Task: estimate the DFT-r2SCAN result for Sc2Pt3Si2 (#55).
Answer: r2SCAN-calculated λ × mean-squared phonon energy 104 meV² and logarithmic moment ω_log of the Eliashberg spectral function at the r2SCAN level 20.0 meV

Q: What does DFT-r2SCAN give for Ti6SiC4 (#63)?
A: The r2SCAN-calculated λ × mean-squared phonon energy is 491 meV² and the logarithmic average phonon frequency ω_log is 37.9 meV.

Q: What does DFT-r2SCAN give for Ti4Ta2C5 (#12)?
A: The r2SCAN-calculated λ × mean-squared phonon energy is 870 meV² and the logarithmic average phonon frequency ω_log is 40.1 meV.

Q: What does DFT-r2SCAN give for Ti4GaN2 (#63)?
A: The r2SCAN-calculated λ × mean-squared phonon energy is 447 meV² and the logarithmic moment ω_log of the Eliashberg spectral function at the r2SCAN level is 29.6 meV.

Task: estimate the DFT-r2SCAN result for Ti4SiC3 (#166).
Answer: r2SCAN-calculated λ × mean-squared phonon energy 425 meV² and logarithmic average phonon frequency ω_log 30.1 meV